[G₀W₀@r2SCAN] LiLuMg₁₈Se₁₆S₄ (P4/mmm): calculated E_g (G0W0, target gap for shifting the spectrum) = 3.68 eV, calculated E_g^G₀W₀ = 3.68 eV